Calculated properties

Q: What does r2SCAN ΔSCF on r2SCAN+rVV10 geometries give for a surface O atom (bonded to Si; accepting an H bond from N, accepting an H bond from O; 0.4 Å below the adsorbate-free surface's top heavy atom) beside reacted Zr(NEtMe)4 (turned into C12H34N4Zr (with H2 from the slab, on O)) on amorphous SiO2 with 4.1 OH per nm² (coverage 0.69 per nm²) (remark: its lab check passed, but had no case like this; one small patch, and a learned potential made the glass; the surface is metastable, as it has a lower form; other products may be lower)?
A: The core-level O 1s binding energy (from the vacuum level of the adsorbate-free surface, calibrated to one measured line) is 535.44 eV, the core-level O 1s binding-energy shift (relative to the substrate's own line) is -2.77 eV, the initial-state part of the O 1s shift (relative to the substrate's own line) is -2.25 eV and the final-state (screening) part of the O 1s shift (relative to the substrate's own line) is -0.52 eV.